Computed values

Formula; Case; Theory; Remark; Result
non-crystalline In-Ga oxide of metal composition In:Ga = 1:5; O atom (bonded to 1 In and 2 Ga at 1.88 to 2.07 Å), non-defective cell, melt-quench realization 8; r²SCAN; "such values missed their lab check; a learned potential made the glass"; "electric quadrupole coupling constant C_Q of the O-17 nucleus 4.06 MHz; η (EFG) 0.37"
amorphous InGaZnO_x (In/Ga/Zn molar ratio 1/3/6); "O atom (bonded to 3 Zn; 3.77 Å from the defect) at an O vacancy (charge 0; the missing O was bonded to 1 Ga and 3 Zn; nearest metals Ga at 1.6 Å, Zn at 1.6 Å, Zn at 2.1 Å, Zn at 2.4 Å and Ga at 3.4 Å)"; r²SCAN; "such values missed their lab check; a learned potential made the glass"; "electric quadrupole coupling constant C_Q of the O-17 nucleus 2.35 MHz; η (EFG) 0.42"
a-InGaZnO4 (low density, 5.53 g/cc); "O atom (neighbours Ga at 1.86 Å (which has 5 O), Zn at 2.08 Å (5 O), In at 2.25 Å (5 O); 3.36 Å from the defect) at an O vacancy with one H 3.2 Å away (charge -1; as H on metal; the missing O was bonded to 3 In and 1 Ga; the metals nearest to the vacant site are Zn at 1.4 Å, In at 1.8 Å, In at 2.3 Å, Ga at 3.0 Å and Ga at 3.5 Å)"; r²SCAN; "such values missed their lab check; a learned potential made the glass; metals trap two of the electrons, and in HSE06 such forms are almost never as stable as charge +1; includes a lasting rearrangement of the glass"; "electric quadrupole coupling constant C_Q of the O-17 nucleus 5.08 MHz; η (EFG) 0.78"
non-crystalline In-Ga oxide of metal composition In:Ga = 1:1; O atom (bonded to 2 In and 1 Ga at 1.80 to 2.24 Å), non-defective cell, melt-quench realization 7; HSE06 on r²SCAN geometries; "such values missed their lab check; a learned potential made the glass"; electric quadrupole coupling constant C_Q of the O-17 nucleus 4.96 MHz
amorphous InGaZnO_x (In/Ga/Zn molar ratio 2/1/3); O atom (bonded to 2 In and 1 Ga at 1.83 to 2.09 Å), non-defective cell, melt-quench realization 7; r²SCAN; "such values missed their lab check; a learned potential made the glass"; "electric quadrupole coupling constant C_Q of the O-17 nucleus 3.95 MHz; η (EFG) 0.46"
amorphous InGaZnO_x (In/Ga/Zn molar ratio 5/1/6); "O atom (bonded to 1 In and 3 Zn; 3.00 Å from the defect) at an O vacancy (charge 0; the missing O was bonded to 4 Zn; nearest metals Zn at 1.5 Å, Zn at 1.6 Å, Zn at 1.7 Å, Zn at 2.9 Å and Zn at 3.2 Å)"; HSE06 on r²SCAN geometries; "such values missed their lab check; a learned potential made the glass"; electric quadrupole coupling constant C_Q of the O-17 nucleus -1.85 MHz
amorphous Ga2O3; "O atom (bonded to 3 Ga; 2.82 Å from the defect) at interstitial H (charge -1; as a hydroxyl; nearest metals Ga at 2.4 Å, Ga at 2.5 Å, Ga at 2.6 Å, Ga at 2.6 Å and Ga at 2.9 Å)"; LAK on r²SCAN geometries; "such values missed their lab check; a learned potential made the glass; metals trap two of the electrons; includes a lasting rearrangement of the glass"; electric quadrupole coupling constant C_Q of the O-17 nucleus 4.95 MHz
non-crystalline Ga-Zn oxide of metal composition Ga:Zn = 1:5; "O atom (bonded to 4 Zn; 3.61 Å from the defect) at an O vacancy holding two H (charge 0; as two H on metals; the missing O was bonded to 1 Ga and 3 Zn; nearest metals Ga at 1.6 Å, Zn at 2.1 Å, Zn at 2.2 Å, Zn at 3.0 Å and Zn at 3.5 Å)"; HSE06 on r²SCAN geometries; "such values missed their lab check; a learned potential made the glass; includes a lasting rearrangement of the glass; the sign means little, as η is near 1"; electric quadrupole coupling constant C_Q of the O-17 nucleus -1.66 MHz